NaSbSSe [R3m] | GW (G0W0 from PBE) | calculated minimum vertical band gap 1.663 eV